DFT results

1. CCHCHCHC(C)CHC* → CCHC(C)CHCHCC* + H* on Ru(0001) precovered with 3.9 O/nm², periodic surface cell of 1.02 square nanometres: optB88-vdW//rev-vdW-DF2 (remark: the same calculation in rev-vdW-DF2 missed its lab check on clean surfaces' barriers; the layer rearranges into a higher form than its reference, and a lower one may exist) reverse activation barrier from the separately adsorbed products 0.69 eV
2. the reaction CCHCHCHC* → CHCHCHC* + C* on Rh(111) precovered with 4.0 N per nm², 1.01 nm² cell: optB88-vdW//rev-vdW-DF2 (remark: the same calculation in rev-vdW-DF2 missed its lab check on clean surfaces' barriers; the layer rearranges into a higher form than its reference, and a lower one may exist) reverse activation barrier from the separately adsorbed products 0.67 eV
3. the reaction H2* → 2 H* on Al-terminated RuAl(100) precovered with 7.4 Al per nm², 1.07 nm² cell: r2SCAN+rVV10//rev-vdW-DF2 (remark: the same calculation in rev-vdW-DF2 missed its lab check on clean surfaces' barriers) reverse activation barrier from the separately adsorbed products 0.68 eV, energy of the transition state relative to the gas-phase reactant 0.70 eV, energy of the transition state less that on the clean surface, both relative to the gas -0.10 eV
4. the reaction MoO2* → MoO* + O* on Mo(110) precovered with 10.7 O per nm², 1.12 nm² cell: r2SCAN+rVV10//rev-vdW-DF2 (remark: the same calculation in rev-vdW-DF2 missed its lab check on clean surfaces' barriers; the layer rearranges into a higher form than its reference, and a lower one may exist; an adsorbed state may be short-lived; the layer has a lower arrangement that the search missed; the barrier may be too high, as the path starts above the reactants' lowest state; the saddle has no imaginary mode on a rigid slab; the barrier may be too low, as DFT didn't follow the whole path) reverse activation barrier from the separately adsorbed products 1.60 eV